First-principles data

[r²SCAN with HSE06 band edges] ordered Sc₀.₁₂₅Al₀.₈₇₅N (Cm), Hf dopant on a Sc site, chemically ordered alloy, elemental reservoirs (Δμ_i = 0 for all species) (remark: not checked against measurements): defect formation energy with E_F halfway between the VBM and CBM = 0.12 eV, favoured charge state with the Fermi energy at the middle of the band gap = 1 e
[rev-vdW-DF2 with HSE06 band edges] α-SnO (P4/nmm), interstitial Li, with the pure elements as reservoirs (remark: an unsure finite-size correction; a lower state may be missing; not checked against measurements): defect formation energy with E_F halfway between the VBM and CBM = 0.07 eV, favoured charge state with the Fermi energy at the middle of the band gap = 1 e
[r²SCAN with HSE06 band edges] Ta₃N₅ (Cmcm), S dopant on a N site, Wyckoff position 8f, coordinated by 3 Ta at 2.01 Å on average, all Δμ = 0 (remark: not converged with the cell's size; not checked against measurements): defect formation energy with E_F halfway between the VBM and CBM = 0.70 eV, favoured charge state with the Fermi energy at the middle of the band gap = 1 e
[rev-vdW-DF2 with HSE06 band edges] α-Si₃N₄, K dopant on a Si site, Wyckoff position 6c, 4-fold coordinated by N, mean distance 1.74 Å, elemental reservoirs (remark: not converged with the cell's size; not checked against measurements): defect formation energy with E_F halfway between the VBM and CBM = 6.40 eV, favoured charge state with the Fermi energy at the middle of the band gap = -1 e
[rev-vdW-DF2 with HSE06 band edges] alpha-Al₂O₃, Ru dopant on an Al site, Δμ_i = 0 for all elements, relative to the elemental phases (remark: not checked against measurements): defect formation energy with E_F halfway between the VBM and CBM = 7.29 eV, favoured charge state with the Fermi energy at the middle of the band gap = 0.00 e
[rev-vdW-DF2 with HSE06 band edges] 3C-SiC (F-43m), Cu on C's site, with the pure elements as reservoirs (remark: not checked against measurements): defect formation energy with E_F halfway between the VBM and CBM = 5.32 eV, favoured charge state with the Fermi energy at the middle of the band gap = 2 e
[HSE06] diamond cubic Si (Fd-3m), Ag on Si's site, with the pure elements as reservoirs (remark: not checked against measurements): defect formation energy with E_F halfway between the VBM and CBM = 3.05 eV, favoured charge state with the Fermi energy at the middle of the band gap = 0.00 e, formation energy at the VBM for charge state +1 = 2.70 eV, formation energy at the VBM for charge state 0 = 3.05 eV, formation energy at the VBM for charge state -1 = 3.80 eV
[HSE06] monoclinic HfO2 (P21/c), Ag on Hf's site, with the pure elements as reservoirs (remark: a hybrid suits this metal reservoir poorly; not checked against measurements): defect formation energy with E_F halfway between the VBM and CBM = 11.41 eV, favoured charge state with the Fermi energy at the middle of the band gap = -2 e, formation energy at the VBM for charge state +1 = 13.54 eV, formation energy at the VBM for charge state 0 = 14.18 eV, formation energy at the VBM for charge state -1 = 15.01 eV, formation energy at the VBM for charge state -2 = 17.09 eV
[rev-vdW-DF2 with HSE06 band edges] monoclinic As₂Te₃, Si dopant on a Te site, Wyckoff letter i, multiplicity 4, first shell of 3 As, mean neighbour distance 2.82 Å, atoms exchanged with the pure elements (remark: a lower state may be missing; not checked against measurements): defect formation energy with E_F halfway between the VBM and CBM = 1.25 eV, favoured charge state with the Fermi energy at the middle of the band gap = -2 e
[r²SCAN+rVV10 with HSE06 band edges] AlSb (F4̄3m), Co dopant on an Al site, Δμ_i = 0 for all elements, relative to the elemental phases (remark: not checked against measurements): defect formation energy with E_F halfway between the VBM and CBM = 1.50 eV, favoured charge state with the Fermi energy at the middle of the band gap = -1 e
[r²SCAN with HSE06 band edges] YAG (Al₅Y₃O₁₂), interstitial As atom, Δμ_i = 0 for all elements, relative to the elemental phases (remark: a lower state may be missing; an unsure finite-size correction; not checked against measurements): defect formation energy with E_F halfway between the VBM and CBM = 6.44 eV, favoured charge state with the Fermi energy at the middle of the band gap = 3 e
[rev-vdW-DF2 with HSE06 band edges] wurtzite GaN, interstitial Ni atom, Δμ_i = 0 for all elements, relative to the elemental phases (remark: a lower state may be missing; not checked against measurements): defect formation energy with E_F halfway between the VBM and CBM = 4.39 eV, favoured charge state with the Fermi energy at the middle of the band gap = 1 e
[rev-vdW-DF2 with HSE06 band edges] ferroelectric orthorhombic ZrO₂, C dopant on a Zr site, Δμ_i = 0 for all elements, relative to the elemental phases (remark: not checked against measurements): defect formation energy with E_F halfway between the VBM and CBM = 8.62 eV, favoured charge state with the Fermi energy at the middle of the band gap = 0.00 e
[HSE06] 2H-MoSe₂ (P6₃/mmc), interstitial C atom, Δμ_i = 0 for all elements, relative to the elemental phases (remark: a lower state may be missing; not checked against measurements): defect formation energy with E_F halfway between the VBM and CBM = 3.78 eV, favoured charge state with the Fermi energy at the middle of the band gap = 0.00 e, formation energy at the VBM for charge state 0 = 3.78 eV, formation energy at the VBM for charge state -1 = 4.62 eV, formation energy at the VBM for charge state -2 = 5.71 eV
[rev-vdW-DF2 with HSE06 band edges] h-BN (P63/mmc), Nb on B's site, with the pure elements as reservoirs (remark: not converged with the cell's size; not checked against measurements): defect formation energy with E_F halfway between the VBM and CBM = 5.89 eV, favoured charge state with the Fermi energy at the middle of the band gap = 1 e
[HSE06] YAl3N4 (Cm), Cu on Y's site, an ordered alloy, with the pure elements as reservoirs (remark: a hybrid suits this metal reservoir poorly; not checked against measurements): defect formation energy with E_F halfway between the VBM and CBM = 4.20 eV, favoured charge state with the Fermi energy at the middle of the band gap = -1 e, formation energy at the VBM for charge state +2 = 2.80 eV, formation energy at the VBM for charge state 0 = 4.68 eV, formation energy at the VBM for charge state -1 = 6.07 eV, formation energy at the VBM for charge state -2 = 8.99 eV